{"compound": "the gas-phase dissociative electron attachment e⁻ + In(allyl)Me → InMe + allyl⁻", "method": "B2GP-PLYP-D3(BJ)//ωB97X-D3(BJ)", "remark": "not checked against measurements", "reaction threshold energy from thermochemistry at 0 K [eV]": 0.05}
{"compound": "gas-phase reaction Hf(OtBu)4 + H2O → Hf(OH)(OtBu)3 + tBuOH", "method": "PBE0-D3(BJ)", "modulus of the imaginary harmonic frequency of the transition structure [cm-1]": 711, "RTS(O-H) for bond breaking [angstrom]": 1.264, "RTS(Hf-O) for bond breaking [angstrom]": 2.168, "length of the incipient O-H bond at the first-order saddle point [angstrom]": 1.149, "length of the incipient Hf-O bond at the first-order saddle point [angstrom]": 2.220}
{"compound": "Re(0001) with a terrace O coverage of 1.0 nm⁻²", "system": "etch step *ReO2 + *O → ReO3(g) (the Re is an adatom, and takes O from the terrace), simulation cell with a 1.05 nm² cross-section parallel to the surface", "method": "RPBE//r²SCAN+rVV10", "remark": "not checked against measurements", "ΔE to the adsorbed final state, prior to desorption [eV]": 0.50, "reaction energy to the adsorbed product in its most stable configuration found [eV]": 0.66}
{"compound": "neutral aqueous hydrolysis of Ge(SiH3)(OH)2–SiH3 (a cluster mimicking SiGe) at the Ge–Si bond", "system": "direct reaction in pure water with no adduct, 3 more waters included explicitly, alternative to the lowest route found", "method": "ωB97M-V/SMD//B3LYP-D4", "remark": "this method missed its lab check; ωB97M-V's barriers for Ge and SiGe are far above those from measured etch rates", "overall free-energy barrier ΔG‡ (25 °C, largest climb from the reactants or any earlier minimum) [kJ mol⁻¹]": 160.1}
{"compound": "the aqueous conversion of [Zn(NO2)(H2O)4]⁺ (distorted octahedral, singlet, ligand bound by 2 O) to [Zn(NO2)(H2O)3]⁺ (trigonal bipyramidal, singlet, ligand bound by 2 O)", "system": "balanced by liquid water; ligand, in any protonation state: nitrite", "method": "PBE0-D3(BJ)/SMD//B3LYP-D4 with no outer waters", "remark": "not checked against measurements", "Gibbs energy change under standard-state conditions at 25 °C [kJ mol⁻¹]": 7.2}
{"compound": "the reaction CN* → C* + N* on N-terminated ε-TaN(10-11)", "method": "rev-vdW-DF2", "r(C···N) of the scissile bond in the transition structure [angstrom]": 2.35, "ν‡ (magnitude of the imaginary frequency, fixed slab) [cm-1]": 310, "net Bader charge of the adsorbate at the transition state [e]": -2.03, "E_ZPE(TS) − E_ZPE(IS) [eV]": -0.05}
{"compound": "gas-phase dissociative electron attachment e⁻ + ZnEt(vinyl) → Zn(vinyl) + C2H5⁻", "method": "PBE0-D3(BJ)//ωB97X-D3(BJ)", "remark": "not checked against measurements", "reaction threshold energy from thermochemistry at 0 K [eV]": 3.16}
{"compound": "neutral Zn atom interacting with a neutral I atom in vacuum", "system": "lowest-energy state found, with respect to the isolated atoms", "method": "scalar-relativistic ωB97M-V", "remark": "not checked against measurements", "two-body interaction energy at 0.3 Å separation [eV]": 9601.4, "two-body interaction energy at 0.35 Å separation [eV]": 6463.1, "two-body interaction energy at 0.4 Å separation [eV]": 4554.6, "two-body interaction energy at 0.45 Å separation [eV]": 3221.5, "two-body interaction energy at 0.5 Å separation [eV]": 2301.8, "two-body interaction energy at 0.6 Å separation [eV]": 1269.0}